Calculated properties

Crystal	Space group	Theory	Result
AlNb₃ (110) surface	P4₂/n	r²SCAN	work function 4.13 eV
CoGa₂Se₃	Pm	r²SCAN+rVV10	volume 22.4 Å³ per atom
O₃SrZn₂	Immm	r²SCAN	formation energy -2.06 eV per atom
AgGaO₅Si	P1	r²SCAN	density 4.51 g/cm³; energy above competing phases 69 meV/atom; cohesive energy 4.85 eV/atom; states at Fermi level 0.11 per eV per atom
Ge₂Te	P3̄m1	r²SCAN+rVV10	magnetic moment 0.00 μB per atom
As₂Cs₄MnS₈	P1̄	HSE06	calculated least direct gap 3.01 eV; density 3.30 g/cm³; energy above competing phases -15 meV/atom
Ir₃Pt₃Zr₂ (001) surface	Pmmm	r²SCAN	surface energy 2.59 J/m²
GeNi₃S₅	P2₁/c	r²SCAN+rVV10	formation energy -0.36 eV per atom